DFT results

ZrTa2C3 (P-3m1, no. 164), neutral hydrogen interstitial defect, 24-atom host supercell / GGA-PBEsol / largest shift of a host atom 0.071 Å
ScInSiGeO7 (P1, no. 1), neutral hydrogen interstitial defect, 33-atom host supercell / GGA-PBEsol / largest shift of a host atom 0.746 Å
Sn (P6_3/mmc, no. 194), neutral native tin interstitial, 32-atom host supercell / GGA-PBEsol / largest shift of a host atom 2.142 Å
Si5C3Ge2 (Cm, no. 8), neutral missing silicon atom (site 5 of 5), 30-atom host supercell / GGA-PBE / largest shift of a host atom 1.830 Å
ReO3-type AlF3, neutral hydrogen interstitial defect, 32-atom host supercell / r²SCAN / largest shift of a host atom 0.012 Å
SiGe (Cm), neutral Li interstitial, under -2% of biaxial strain in the (11-20) plane ({110} on the underlying cubic axes), 32-atom cell / GGA-PBEsol / largest shift of a host atom 0.099 Å
SnMoS4 (P-6m2, no. 187), neutral native tin interstitial, 24-atom host supercell / rev-vdW-DF2 / largest shift of a host atom 0.673 Å
stishovite (SiO2) (P42/mnm), neutral O interstitial, 24-atom cell / LDA / largest shift of a host atom 0.785 Å